1. AlH2 adsorbed on an aluminum-terminated γ-TiAl(110) slab: rev-vdW-DF2 (remark: some starts fell apart, so it may be short-lived) shortest bond between an Al atom of the adsorbate and an Al atom of the surface 2.60 Å, nearest-neighbour Al_ads–Ti_surf distance 2.65 Å, nearest-neighbour H_ads–Al_surf distance 1.72 Å, max. Al-H bond length (adsorbate) 1.82 Å
2. AlH2I* on Al-terminated Al3Ti(110): rev-vdW-DF2 shortest bond between an Al atom of the adsorbate and an Al atom of the surface 2.61 Å, nearest-neighbour Al_ads–Ti_surf distance 2.66 Å, nearest-neighbour H_ads–Al_surf distance 1.75 Å, max. Al-H bond length (adsorbate) 1.79 Å, Al–I bond length in the adsorbate 2.60 Å
3. atomic Al adsorbed on Al/Ni-terminated NiAl(110) precovered with 12.8 Al per nm², 0.94 nm² cell: rev-vdW-DF2 shortest bond between an Al atom of the adsorbate and an Al atom of the surface 2.66 Å
4. [AlI(CH3CH(CH2)CH3)2] adsorbed on Al3Ta(110) terminated by a layer of Al atoms: rev-vdW-DF2 (remark: some starts fell apart, so it may be short-lived) shortest bond between an Al atom of the adsorbate and an Al atom of the surface 2.68 Å, nearest-neighbour Al_ads–Ta_surf distance 2.83 Å, nearest-neighbour C_ads–Al_surf distance 2.30 Å, nearest-neighbour I_ads–Al_surf distance 2.78 Å, max. Al-C bond length (adsorbate) 2.19 Å, longest C-C bond length in the adsorbate 1.55 Å
5. Al(CH3)Br2 on Al/Sc-terminated Al3Sc(111): rev-vdW-DF2 (remark: some starts fell apart, so it may be short-lived) shortest bond between an Al atom of the adsorbate and an Al atom of the surface 2.65 Å, nearest-neighbour Al_ads–Sc_surf distance 3.15 Å, nearest-neighbour Br_ads–Sc_surf distance 2.79 Å, nearest-neighbour Br_ads–Al_surf distance 2.99 Å, max. Al-Br bond length (adsorbate) 2.61 Å, Al–C bond length in the adsorbate 1.96 Å
6. atomic Al adsorbed on Al-terminated θ-CuAl2(001) precovered with 8.2 N per nm², 1.46 nm² cell: rev-vdW-DF2 (remark: the surface itself rearranges; the layer rearranges into a higher form than its reference, and a lower one may exist; an adsorbed atom has sunk below the surface; the search may have missed a lower arrangement of the layer; may include a further rebuilding of the surface) shortest bond between an Al atom of the adsorbate and an Al atom of the surface 2.49 Å, nearest-neighbour Al_ads–Cu_surf distance 2.64 Å
7. Al(Me-amd)Cl adsorbed on Al-terminated RuAl(100), Me-amd: N,N'-dimethylacetamidinate: rev-vdW-DF2 shortest bond between an Al atom of the adsorbate and an Al atom of the surface 2.54 Å, nearest-neighbour N_ads–Al_surf distance 2.03 Å, nearest-neighbour C_ads–Al_surf distance 2.04 Å, Al–N bond length in the adsorbate 1.95 Å, max. C-N bond length (adsorbate) 1.56 Å, Al–C bond length in the adsorbate 2.49 Å